## K2SrHfTe4 in P2/m, monoclinic
r²SCAN+rVV10 results
m*h,b: 0.19 m₀
hole eff. mass (a direction): 0.70 m₀
effective hole mass along the ab-plane normal: 2.1 m₀

## Ba6Sb2AsN in P2_1/c, monoclinic
r²SCAN+rVV10 results
effective hole mass along the ab-plane normal: 0.70 m₀
m*h,b: 1.3 m₀
hole eff. mass (a direction): 1.6 m₀

## K2Fe2O(AsO4)2 in Pnma
r²SCAN+U results
m*h,b: 0.94 m₀
hole eff. mass (a direction): 16 m₀

## Ag2PdRuF8 in P-1, triclinic
DFT-r2SCAN results
hole effective mass along a direction 8° from [1−10]: 4.6 m₀
hole effective mass mh* at 9° from the (001) normal: 13 m₀

## Sm3Si6N11 in P4bm, tetragonal
DFT-r2SCAN results
mh* (ab plane): 2.4 m₀
hole eff. mass (c direction): 0.91 m₀

## CsMgMoCl6 in P312, trigonal
r²SCAN+U+rVV10 results
mh* (ab plane): 9.1 m₀
hole eff. mass (c direction): 13 m₀

## La2Mn2O3Se2 in I4/mmm, tetragonal
DFT-r2SCAN results
mh* (ab plane): 1.6 m₀

## SrCa2SbO6 in P1, triclinic
DFT-r2SCAN results
hole effective mass mh* at 25° from the (100) normal: 5.4 m₀
hole effective mass along a direction 16° from [01−1]: 16 m₀
hole effective mass along a direction 13° from [1−1−1]: 17 m₀

## K2Co(OH)6 in R-3
r²SCAN+U results
hole eff. mass (c direction): 38 m₀

## Mg2FeTaO6 in P2_1/m, monoclinic
r²SCAN+U results
m*h,b: 2.7 m₀
hole band mass in a direction inclined at 17° to [100]: 4.7 m₀
hole effective mass mh* at 17° from the (001) normal: 14 m₀

## Tl2InP2S7 in C2/m, monoclinic
r²SCAN+rVV10 results
m*h,b: 1.9 m₀
hole band mass in a direction inclined at 3° to [100]: 2.6 m₀
hole effective mass mh* at 3° from the (001) normal: 3.4 m₀

## CsThSe2F in P21/m
r²SCAN+rVV10 results
hole eff. mass (c direction): 2.1 m₀
m*h,b: 2.2 m₀
hole effective mass along a*: 18 m₀

## Zn3MnS4 in Pmn2_1, orthorhombic
DFT-r2SCAN results
m*h,b: 1.7 m₀
hole eff. mass (c direction): 2.8 m₀
hole eff. mass (a direction): 3.4 m₀

## BiInO3 in R3c
DFT-r2SCAN results
mh* (ab plane): 2.8 m₀
hole eff. mass (c direction): 3.0 m₀

## Ba2BiScO5 in Cmc2_1, orthorhombic
DFT-r2SCAN results
hole eff. mass (c direction): 6.1 m₀
hole eff. mass (a direction): 6.2 m₀
m*h,b: 9.4 m₀

## Ba2AgWO6 in C2/m
DFT-r2SCAN results
hole band mass in a direction inclined at 2° to [001]: 1.0 m₀
m*h,b: 1.4 m₀
hole effective mass mh* at 2° from the (100) normal: 2.7 m₀